Simulation summary

MoWIrCu [F222, No. 22]; TM (remark: doubtful: it includes the strain energy of another functional's geometry); enthalpy of mixing ΔH_mix from the I4/mmm end members W2IrCu and Mo2IrCu: -4.790 meV/atom